Simulation summary

compound & symmetry & case & theory & remark & result \\
\hline
CrNb₅CN₅ & Pm & point defect Bi_Nb (site 5 of 5), 1-in-10 replacement & optB88-vdW & not the ground state; doubtful: it includes the strain energy of another functional's geometry & substitution energy 5.75 eV \\
bismuth molybdenum oxide Bi₆MoO₁₂ & R3̄ & point defect Ge_Bi, 1-in-18 replacement & HSE & - & cell parameter a 10.47 Å; lattice constant c 9.463 Å; average distance from the dopant site to its 7 nearest neighbors 2.447 Å; relative change in mean atomic volume 0.737 % \\